formula & case & functional & remark & stable charge with the Fermi level at the VBM of Si0.75Ge0.25 [e] & stable charge with the Fermi level at the CBM of Si0.75Ge0.25 [e] \\
\hline
ordinary Si-Si bond with an additional chlorine atom close to the interface between SiO$_{2}$ and Si$_{0.75}$Ge$_{0.25}$(001) coherently strained to Si & 1.6 Å into the Si0.75Ge0.25 from interface 1 & HSE06 & one site in one model; shallow levels aren't counted; the passivant doesn't stay bonded at the defect; the defect moves or rebonds away from this site; its depth differs with its charge & 1 & -1 \\